Simulation summary

Task: estimate the LDA result for Cs₂I₆PbSn (Pmc2₁, No. 26) (-0.75% equibiaxial strain in (001)) (remark: doubtful).
Answer: harmonic mean of the directional hole effective masses 0.646 mₑ

Task: estimate the r²SCAN+D3(BJ) result for MoS₂Se₂Ta (P3m1, No. 156).
Answer: formation energy from the elements -0.95 eV per atom

Q: What does MACE-MPA-0 (machine-learned potential) give for Al₂Ru (I4/mmm, No. 139)?
A: The cell volume per atom is 13.8 Å^3/atom.

Q: What does rVV10 give for ordered InTe₀.₅Se₀.₅ (R3m, No. 160)?
A: The softest optical mode frequency at q = 0 (negative if unstable) is 34.35 cm⁻¹.